{"formula": "ZrWMoS₆", "case": "two-dimensional crystal", "xc": "HISS", "remark": "doubtful", "calculated largest E_g near the Fermi energy [eV]": 0.943}
{"formula": "HfWO₅", "sg": "C2/m, #12", "xc": "PBE0", "calculated largest E_g near the Fermi energy [eV]": 4.043, "calculated energy gap between occupied and unoccupied states [eV]": 4.043}